SiHI2 adsorbed on Si-terminated NiSi2(111) precovered with 15.6 Ni per nm², 1.15 nm² cell
functional: rev-vdW-DF2
remark: this method missed its lab check on clean surfaces
formation energy (against HI(g), SiH4(g) and H2(g)): -3.97 eV
change in adsorption energy from the clean surface (positive if weaker): -1.50 eV

SiH2CH3 adsorbate on the Si-terminated (011) surface of IrSi (axis setting b < a < c) precovered with 5.1 F atoms per nm², in-plane cell area 1.57 nm²
functional: optB88-vdW//rev-vdW-DF2
remark: the same calculation in rev-vdW-DF2 missed its lab check on clean surfaces
formation energy (against CH4(g), SiH4(g) and H2(g)): -1.43 eV
change in adsorption energy from the clean surface (positive if weaker): -0.24 eV

interstitial C near the interface of Al2O3 on 4H-SiC(0001), 1.0 Å into the amorphous Al2O3 from interface 1, the Si face, (0001), of 4H-SiC against Al2O3, bonded to 1 O + 1 Si at charge +2, bonded to 1 Al + 1 H + 1 O + 1 Si at charge -2, Fermi level at the VBM of 4H-SiC, against graphite
functional: HSE06
remark: one site in one model; includes a wider rearrangement of the stack; the defect moves or rebonds away from this site; not converged with the cell's size; not checked against measurements
formation energy (charge -2): 9.05 eV

MoBr2 adsorbed on Si-terminated Mo3Si(110) precovered with 17.7 Si per nm², 1.35 nm² cell
functional: rev-vdW-DF2
remark: this method missed its lab check on clean surfaces; the surface itself rearranges; the search may have missed a lower arrangement of the layer
formation energy (against Mo(s), HBr(g) and H2(g)): -2.44 eV
change in adsorption energy from the clean surface (positive if weaker): 0.04 eV

Ga_As near the interface of Al2O3-capped, cation-terminated In0.5Ga0.5As(001), 2.6 Å into the In0.5Ga0.5As from interface 1, the upper cation-terminated (001) face of In0.5Ga0.5As against Al2O3, at a site bonded to 2 Ga + 2 In, Fermi level at the VBM of In0.5Ga0.5As, against α-Ga and grey As
functional: HSE06
remark: one site in one model; includes a wider rearrangement of the stack; not converged with the cell's size; its depth differs with its charge; a hybrid's energy for a metal is a doubtful reference; not checked against measurements
formation energy (charge +2): 0.68 eV
formation energy (charge +1): 1.27 eV

As vacancy near the Al2O3/In-terminated InAs(001) interface, 2.0 Å into the InAs from interface 1, the upper cation-terminated (001) face of InAs against Al2O3, at a site bonded to 4 In, Fermi level at the VBM of InAs, against grey As
functional: HSE06
remark: one site in one model; includes a wider rearrangement of the stack; the defect moves or rebonds away from this site; not checked against measurements
formation energy (charge -1): 2.89 eV

Mg_Hf point defect close to the interface of amorphous HfO2 on amorphous InGaZn4O7, 0.7 Å from interface 1 into the amorphous HfO2 layer, 5 O neighbours, Fermi level at the valence-band maximum of amorphous InGaZn4O7, elemental references hcp Mg and hcp Hf
functional: HSE06
remark: one site in one model; not converged with the cell's size; a hybrid's energy for a metal is a doubtful reference; not checked against measurements
formation energy (charge +2): 2.76 eV
formation energy (charge -2): 9.14 eV

atomic Co adsorbed on Co/Si-terminated CoSi(100) precovered with 15.4 Si per nm², in-plane cell area 1.56 nm²
functional: RPBE//rev-vdW-DF2
remark: the same calculation in rev-vdW-DF2 missed its lab check on clean surfaces; the surface itself rearranges; the layer is metastable
formation energy (against Co(s)): -1.19 eV

O_i in a-In-Ga-Zn-O (In:Ga:Zn = 2:1:2), site hosting a peroxide (O₂²⁻) unit at defect charge 0, one O lying 1.94 and 1.95 Å from two Zn, the other 1.90 Å from Ga and 2.10 Å from Zn, electron chemical potential at the CBM, ½O2 reference state
functional: DD-PBE0
remark: a learned potential made the glass; not checked against measurements, and a related check on crystals missed; a single hole may be bound too weakly; one site in one model; includes a lasting rearrangement of the glass; a lower form of another sort isn't counted
formation energy (charge -1): 0.24 eV

O interstitial defect in a low-density amorphous InGaZnO4 network (5.53 g cm⁻³), site in which it sits as a peroxide ion with charge 0, the two O atoms having In neighbours at 2.29, 2.29 Å and at 2.12, 2.22, 2.31 Å respectively, Fermi level at E_CBM, μ_O = ½E_tot(O2)
functional: HSE06 (relaxed in HSE06)
remark: a learned potential made the glass; not checked against measurements, and a related check on crystals missed; one site in one model; a lower form exists
formation energy (charge -2): -1.24 eV

CH2OH* on hfac-precovered Rh(111) (1.3 hfac/nm²), 1.57 nm² cell, hfac: hexafluoroacetylacetonate
functional: RPBE//rev-vdW-DF2
remark: the same calculation in rev-vdW-DF2 missed its lab check on clean surfaces
formation energy (against CH4(g), H2O(g) and H2(g)): 1.54 eV

V_O defect in the interface region of a-La2O3 on a-HfO2, a-HfO2 side, 0.5 Å from interface 1, local coordination 2 Hf + 2 La, Fermi level at the valence band maximum of a-La2O3, O2 molecule reference
functional: HSE06
remark: one site in one model; a lower structure may be missing; not checked against measurements
formation energy (charge +2): -0.95 eV

fluorine interstitial defect in a-Ga-Zn-O, Ga/Zn = 5/1, site where it relaxes to a fluoride ion in charge state -1, F coordinated to two Ga atoms at 1.96 and 2.03 Å, EF at the CBM, relative to ½F2
functional: HSE06 (relaxed in HSE06)
remark: a learned potential made the glass; not checked against measurements; one site in one model; includes a lasting rearrangement of the glass
formation energy (charge -1): -3.43 eV

Cl-precovered Ru(0001) (5.9 Cl per nm²) with adsorbed CH3CH2O, in-plane cell area 1.02 nm²
functional: rev-vdW-DF2
remark: this method missed its lab check on clean surfaces
formation energy (against CH4(g), H2O(g) and H2(g)): 1.15 eV
change in adsorption energy from the clean surface (positive if weaker): 0.44 eV

interstitial H near the GeO2/Ge(001) interface, 0.1 Å into the Ge from interface 2, bonded to 1 O at charge +1, bonded to 1 O at charge -1, Fermi level at the VBM of Ge, against H2 molecules
functional: HSE06
remark: one site in one model; not checked against measurements
formation energy (charge +1): -0.07 eV

HCO adsorbed on Mo(110) precovered with 2.7 N(CH3)2 per nm², 1.12 nm² cell
functional: optB88-vdW//rev-vdW-DF2
remark: the same calculation in rev-vdW-DF2 missed its lab check on clean surfaces
formation energy (against CH4(g), H2O(g) and H2(g)): 0.10 eV
change in adsorption energy from the clean surface (positive if weaker): -0.06 eV